DFT results

formula	symmetry	system	theory	result
itsiite (Ba$_{2}$CaSi$_{4}$B$_{2}$O$_{14}$)	-	(110) facet	r²SCAN	E$_{surf}$ 1.2 J/m^2
Li2ZnGeS4	#121	-	r²SCAN	compression modulus 50 GPa